Crystal  Space group  System  Method  Remark  Result
ordered Ga₀.₈₇₅Al₀.₁₂₅As  F4̄3m  Gd incorporated on the Al sublattice (Gd_Al), an ordered alloy, with the pure elements as reservoirs  DFT-HSE06  the guest's 4f shell is frozen; not checked against measurements  formation energy ΔEf with the Fermi level at the center of the bandgap 0.22 eV; favored charge state for the Fermi level at the gap center 0.00 e; energy of formation for net charge 0 with the electron chemical potential at the VBM 0.22 eV
Al4Sb3As  P-43m  Ni on Al's site, an ordered alloy, with the pure elements as reservoirs  rev-vdW-DF2 with HSE06 band edges  not checked against measurements  formation energy ΔEf with the Fermi level at the center of the bandgap 1.77 eV; favored charge state for the Fermi level at the gap center -1 e
monoclinic arsenic telluride  -  Li incorporated on the As sublattice (Li_As), on the 4i site with 3 Te neighbours at a mean 2.67 Å, with the pure elements as reservoirs  rev-vdW-DF2 with HSE06 band edges  not checked against measurements  formation energy ΔEf with the Fermi level at the center of the bandgap -0.93 eV; favored charge state for the Fermi level at the gap center -2 e
ordered Ga₀.₇₅Al₀.₂₅P  P4̄3m  interstitial Ag atom (Agᵢ), an ordered alloy, with the pure elements as reservoirs  r2SCAN with HSE06 band edges  a lower state may be missing; not checked against measurements  formation energy ΔEf with the Fermi level at the center of the bandgap 2.54 eV; favored charge state for the Fermi level at the gap center 1 e